Calculated properties

According to GGA-PBEsol, a neutral vacancy on the Ti sublattice (V_Ti) (site 2 of 3) in Hf2Ti5C2N5 (No. 12) (periodic cell with 42 atoms) has a DOS near EF (about ±0.4 eV) of 0.291 states/eV per atom.